Calculations on Y₃Mg₂TiS₈ (R-3m) with DFT (r2SCAN) yield a vibrational free energy (50 K) of 39 meV/atom, a vibrational free energy (100 K) of 37 meV/atom, a vibrational free energy (200 K) of 22 meV/atom, a vibrational free energy (298 K) of -2 meV/atom, a vibrational free energy (600 K) of -119 meV/atom and a vibrational free energy (1000 K) of -333 meV/atom.